Simulation summary

La2Cu3Ga4Al [P-4m2], neutral Ga vacancy (site 2 of 3), 30-atom cell, from the pure elements by SevenNet-0 (machine-learned potential) -> formation energy E_f 1.73 eV
PdIn2 [I4/mcm, tetragonal], N_i× center, 24-atom supercell, In-rich conditions by r2SCAN+SOC (remark: doubtful: it includes the strain energy of another functional's geometry) -> formation energy E_f 1.24 eV
RuNiCu9Al [P3m1, trigonal], V_Cu× center (next to 3 Al, 10 Cu and 1 Ru), 36-atom simulation cell by PBEsol -> density of states within about 0.4 eV of the Fermi energy 0.677 states/eV per atom
HfNbIn [I4mm, tetragonal] by PBEsol -> frequency of the lowest Γ-point optical mode (negative values denote imaginary frequencies) 140.1 1/cm
Hg2Zn3Se4Te [R3m] by HSE03 -> effective mass of electrons 0.06 m_e
Ba2MgB2O6 [R-3m, rhombohedral], Ga_B center, on 1 of 8 sublattice sites by HSE06 -> theoretical maximum gap around the Fermi energy 5.707 eV, theoretical electronic gap between occupied and empty levels 5.707 eV
Ba2Nb5O9 [P4/mmm] by AM05 -> density of states within about 0.4 eV of the Fermi energy 0.212 states/eV per atom
ZrRhCuIn(110) [F-43m, cubic], t_film = 9.1 Å by HSE06 -> electron work function 3.96 eV
LaSeCl [Pnma], (100) surface, 7.5 Å film by PBEsol -> surface formation energy 0.70 J/m²
fcc neptunium dihydride(111), t_film = 8.9 Å by r2SCAN (remark: not the ground state) -> density of states within about 0.2 eV of the Fermi energy 0.623 states/eV per atom, spin polarization ratio near the Fermi energy 73.15 %, largest on-site spin moment 3.215 μ_B
Sr2Ni4MgZn5 [Cmmm, orthorhombic] by r2SCAN-L -> density of states within about 0.4 eV of the Fermi energy 0.515 states/eV per atom, enthalpy of mixing ΔH_mix from the P6/mmm end members SrNi2Zn3 and SrNi2Mg3 -1.356 meV atom⁻¹
In6GaPAs6 [Imm2, orthorhombic], Mg_In center (site 4 of 6), on 1 of 12 sublattice sites by PBEsol (remark: doubtful) -> cell spin magnetic moment 0.266 μ_B, largest on-site spin moment 0.031 μ_B